## a-Hf–W–O (22 at.% Hf, 8.5 at.% W and 69.5 at.% O)
r2SCAN+rVV10 results
remark: a learned potential made the glass
ρ: 8.12 g/cm³

## a-Hf2Si2N2O5, Ge dopant on a Si site, mean over sites, Fermi level at the valence band's top, against Ge and Si
DFT (r2SCAN) results
remark: the same calculation in HSE06 failed its lab check in oxides; a learned potential made the glass
ΔE_f (charge state +1): 3.10 eV
ΔE_f (charge state 0): 3.15 eV
ΔE_f (charge state -1): 6.14 eV
ΔE_f (charge state -2): 8.09 eV

## a-Sn–Zn–Hf–Ga–O (12.9 at.% Sn, 11 at.% Zn, 8.7 at.% Hf, 5.3 at.% Ga and 62.1 at.% O)
DFT (r2SCAN) results
remark: a learned potential made the glass
dielectric constant κ (static): 15.889

## a-GaGeTe (atomic ratio Ga:Ge:Te = 22:25:53)
r2SCAN+rVV10 results
remark: a learned potential made the glass
average Born dynamical charge of gallium: 2.36 e
average Born dynamical charge of germanium: 1.71 e
average Born dynamical charge of tellurium: -1.79 e